Computed values

| formula | symmetry | system | method | remark | result |
|---|---|---|---|---|---|
| the gas-phase dissociation Mg(NCO)2 → Mg(NCO) + NCO | - | - | CCSD(T)//ωB97X-D3(BJ) | not checked against measurements | bond dissociation energy (BDE) at 0 K 4.82 eV |
| Si(NH2)2(OH)-NHSiH3 + N(CH3)4⁺/OH⁻ reaction in water (Si–N cleavage, silicon nitride cluster model) | - | associative alternative to the most favorable pathway found, 1 M etchant as a preformed complex, 3 added explicit waters | PBE0-D3(BJ)/SMD//B3LYP-D4 | this method missed its lab check; ωB97M-V's Si-N barriers are far below those from measured etch rates | Gibbs energy of activation at 25 °C taken as the largest increase from the reactants or any preceding minimum 67.1 kJ/mol |
| In-Ga-Zn oxide (amorphous, 1:1:2 metal atomic ratio) | - | O atom (bonded to 2 In and 1 Ga; 3.43 Å from the defect) at an O vacancy (charge +2; the missing O was bonded to 1 In, 1 Ga and 2 Zn; nearest metals Zn at 1.7 Å, In at 2.3 Å, Ga at 2.5 Å, Zn at 3.1 Å and Zn at 3.3 Å) | r²SCAN | such values missed their lab check; a learned potential made the glass; includes a lasting rearrangement of the glass | C_Q(¹⁷O) 5.57 MHz; electric field gradient asymmetry parameter 0.57 |
| titanium disilicide | No. 70 | vacancy-assisted Ru migration, substitutional on the Ti site, paired with V_Ti, lattice parameters a < b < c | PBEsol on r²SCAN geometries | the same calculation in r2SCAN missed its lab check; an upper bound | Q at fixed vacancy concentration 3.90 eV |
| In-Ga-Zn oxide (amorphous, 1:3:6 metal atomic ratio) | - | Ga atom (with a share of the trapped electrons; neighbours O at 1.86, 1.91 and 1.95 Å; nearest metal In at 2.60 Å; 2.54 Å from the defect) at an O vacancy holding one H (charge -1; as H on metal; the missing O was bonded to 2 In, 1 Ga and 1 Zn; nearest metals In at 2.0 Å, Zn at 2.0 Å, Ga at 2.5 Å, In at 2.6 Å and Zn at 3.1 Å) | r²SCAN ΔSCF | not checked against measurements; a learned potential made the glass; the structure isn't a minimum in HSE06; metals trap two of the electrons, and in HSE06 such forms are almost never as stable as charge +1; includes a lasting rearrangement of the glass; without the cell's charged background, about 0.2 eV higher per unit of positive charge | Ga 2p XPS binding energy shift vs. the mean over Ga atoms in the defect-free film -0.53 eV |
| gas-phase reaction GeF2Cl2 → GeF2Cl + Cl | - | - | a collision-limit estimate on ωB97M-V//PBE0-D3(BJ) | not checked against measurements | log₁₀ of the upper-bound high-pressure-limit rate coefficient in s⁻¹ at 200 °C -24.6; log₁₀ of the upper-bound high-pressure-limit rate coefficient in s⁻¹ at 300 °C -17.2; log₁₀ of the upper-bound high-pressure-limit rate coefficient in s⁻¹ at 400 °C -12.1 |
| product complex of the gas-phase reaction CoCp(CO)2 + C6H5OH → Co(OC6H5)(CO)2 + CpH | - | singlet; second reactant: a molecular model of a phenolic hydroxyl; surface modeled: an oxidised carbon mask, or a resist | ωB97X-D3(BJ) | - | r_Co–C (bond cleaved in the reaction) 2.03 Å; MBO of the Co–C bond that breaks in the reaction 2.54; r_H–O (bond cleaved in the reaction) 2.30 Å; MBO of the H–O bond that breaks in the reaction 0.02; Co–O separation for the bond created by the reaction 1.97 Å; Mayer bond order of the new Co–O bond made by the reaction 0.60 |
| non-defect O atom near the interface of a-InGaZnO4 with an a-SiO2 overlayer (interface model 2) | - | 5.7 Å into the amorphous SiO2 from interface 1, total charge +1, reaction: O-H → H on another O, sought towards the channel's middle | HSE06 + transition-state theory with a kT/h prefactor | one path at one site in one model; may include a change elsewhere in the stack; not checked against measurements | log10 k_f (k_f in s⁻¹, ZPE-corrected) at 125 °C 1.4; log10 k_f (k_f in s⁻¹, ZPE-corrected) at 400 °C 6.3; base-10 logarithm of the reverse rate constant (s⁻¹) including zero-point energy at 125 °C -0.6; base-10 logarithm of the reverse rate constant (s⁻¹) including zero-point energy at 400 °C 5.1 |
| product complex of the gas-phase protolysis Rh(C2H4)2(acac) + HCl → Rh(C2H4)2Cl + Hacac | - | singlet; Hacac: acetylacetone (enol), acac: acetylacetonate | PBE0-D3(BJ)//ωB97X-D3(BJ) | not checked against measurements | ΔH(298 K) relative to separated reactants -45.9 kJ/mol |
| Si-terminated tetragonal WSi2(112) with one W atom 5.1 Å below the surface replaced by C | - | structural relaxation displaces carbon from the site | BEEF-vdW on rescaled rev-vdW-DF2 geometries | the same calculation in rev-vdW-DF2 missed its lab check on pure metals; metastable, as a structure with a displaced host atom lies lower | reaction energy for C substitution on the W site, consuming CH4(g) and producing 2 H2(g) and W(s) 6.53 eV |
| uncovered (110) face of molybdenum | - | Hf atom (bonded to 4 F, and to Mo of the surface) of intact adsorbed HfF4, at a coverage of 0.89/nm² | PBEsol ΔSCF on r²SCAN+rVV10 geometries | not checked against measurements; less sure for a transition metal in a compound | ΔBE(Hf 4f7/2) vs. Hf bonded to 4 F in gas-phase HfF4, after adding the work function Φ of the adsorbate-free surface -4.51 eV |
| isolated neutral Ge–Rh atom pair | - | collision: head-on, energy: CM frame, electronic state: lowest found | scalar-relativistic r²SCAN | not checked against measurements | r_min at 1 eV 1.688 Å; r_min at 3 eV 1.632 Å; r_min at 10 eV 1.505 Å; r_min at 30 eV 1.328 Å; r_min at 100 eV 1.095 Å; r_min at 300 eV 0.859 Å |
| In-Ga-Zn oxide (amorphous, 2:1:2 metal atomic ratio) | - | O atom (bonded to 1 In and 3 Zn; 2.78 Å from the defect) at interstitial H (charge -1; as H on metal; nearest metals Zn at 1.7 Å, Zn at 1.7 Å, In at 2.7 Å, In at 3.2 Å and Zn at 3.4 Å) | LAK on r²SCAN geometries | such values missed their lab check; a learned potential made the glass; usually not the lowest form at this charge; the sign means little, as η is near 1 | C_Q(¹⁷O) 2.30 MHz |
| hydroxylated monoclinic HfO2(-111) with 2.3 terminal and 2.3 bridging OH/nm² | - | reaction O-H* + TaCl5 → O-TaCl4* + HCl (first ligand exchange), surface supercell of 1.31 nm² | r²SCAN+rVV10 | not checked against measurements | reaction energy for the lowest-energy site found, between separated reactants and separated products -2.11 eV |
| zinc blende ZnO with Ca on 4.17% of the cation sites | - | stress-free, one quasi-random Zn46Ca2O48 cell | LDA | not checked against measurements | unit-cell dimension a 4.513 Å |
| the gas-phase dissociative ionization e⁻ + GaMe2(PH3) → GaMe2⁺ + PH3 + 2 e⁻ | - | - | CCSD(T)//ωB97X-D3(BJ) | not checked against measurements | minimum energy thermochemically required for the reaction at 0 K 6.24 eV |
| B3 aluminium antimonide | - | point defect Mg_Al | HSE06 | not checked against measurements | most positive thermodynamically stable charge state 0.00 e; lowest stable net charge -1 e |
| gaseous Te(OH)(OMe)⁺ | - | doublet, cation of: hydroxo(methoxo)tellurium | ωB97X-D3(BJ) | - | shortest center-to-ligand Te-O distance 1.854 Å; longest center-to-ligand Te–O distance 1.887 Å; O-Te-O bond angle 96 ° |
| aqueous cleavage of the Si-H bond of Si(SiH3)(NH2)(OH)-H (a cluster model of silicon with nitrogen) by F⁻ | - | extra explicit waters: 3, etchant: 1 M, mechanism: associative | ωB97M-V/SMD//B3LYP-D4 | this method missed its lab check | electronic energy ΔE of the third reaction intermediate (adduct) measured from the separated reactants -62.1 kJ/mol; electronic energy of the fourth transition structure (breaking of the Si–H bond) measured from the reactants at infinite separation -5.9 kJ/mol; electronic energy of the fourth intermediate relative to the separated reactants (with the bond broken and a new group on the center) -38.9 kJ/mol; electronic energy of the fifth transition state relative to the separated reactants (H transfer) -24.1 kJ/mol; ΔE_el(separated reactants → product complex) -108.9 kJ/mol |
| Cl at the Ir(111)/β-Si3N4(0001) coincidence interface | - | area per solute 1.60 nm², supercell with 25:3 surface cells, rotation angle 30°, in-plane strains in Si3N4 of 3.2% and 3.2% | RPBE | the same calculation in r2SCAN missed its lab check; an idealized interface, with no sites tried inside the Si3N4; includes a transfer of charge that parted faces wouldn't have | solute-induced change in the work of separation per solute atom in the Rice-Wang model, solute on the Si3N4 side after fracture (negative = embrittling) -2.61 eV |
| the reaction Ir(EtCp)(cod)* → Ir(cyclo[C(CHCH3)CHCHCHCH])(cod)* + H* on Ir(111) precovered with 5.0 O per nm² | - | 1.61 nm² cell, cod: 1,5-cyclooctadiene | harmonic transition-state theory on rev-vdW-DF2 | this method missed its lab check on clean surfaces' barriers; any barrier to entering the layer is left out; may be too fast, as any rise to the separated fragments isn't counted | base-10 logarithm of the reaction probability per incident gas molecule at 300 °C, if not blocked by the layer -0.1 |
| polar orthorhombic (Pca21) ZrO2 with uncompensated vacancies on 3.12% of the O sites | - | (111) film at -2% biaxial strain, Zr32O62 cell | r²SCAN | not checked against measurements | direction-averaged clamped-strain static permittivity 24.5; through-thickness static dielectric constant at fixed strain 25.9; orientationally averaged ε_∞ 5.48; low-frequency dielectric constant along [100], the long axis, at constant strain 21.2; static dielectric tensor component ε_22 at constant strain 25.7; low-frequency dielectric constant along [001], the polar axis, at constant strain 26.6 |
| amorphous In-Ga oxide (In:Ga = 2:1) | - | O atom (bonded to 3 In; 3.55 Å from the defect) at an O vacancy holding one H (charge -1; as H on metal; the missing O was bonded to 3 In and 1 Ga; nearest metals In at 1.7 Å, Ga at 2.2 Å, In at 2.2 Å, Ga at 2.5 Å and Ga at 3.5 Å) | HSE06 on r²SCAN geometries | such values missed their lab check; a learned potential made the glass; metals trap two of the electrons, and in HSE06 such forms are almost never as stable as charge +1; the sign means little, as η is near 1 | C_Q(¹⁷O) 3.49 MHz |
| gaseous BCl(OH2) | - | name: aquachloroboron | binary-encounter-Bethe (BEB) theory on Hartree-Fock orbitals with an ωB97M-V threshold | not checked against measurements | peak electron-impact TICS 7.08 Å²; incident electron energy at maximum ionization cross section 77 eV |